We ran GGA-PBEsol on RbTaOIBr3 in P1 (remark: doubtful: it includes the strain energy of another functional's geometry) and found that its ΔH_mix relative to RbTaOBr4 (C2) and RbTaOI4 (C2) is 3.046 meV/atom.